First-principles data

r2SCAN+rVV10 predicts that Nb3Te4S2 (space group C2/m) has an elongation of the equilibrium shape of 1.11, a flatness of the equilibrium shape of 2.83, a share of the equilibrium shape on its main form of face of 54 %, a mean surface energy of the equilibrium shape of 0.379 J/m², a formation energy of a 5 nm particle of -0.668 eV per atom and a sphericity of the equilibrium shape of 0.76.
DFT (r2SCAN) predicts that LaBi3S6 (space group P2_1/m) has a density of 5.99 g/cm³, an energy above competing phases of -5 meV/atom and a cohesive energy of 3.79 eV/atom.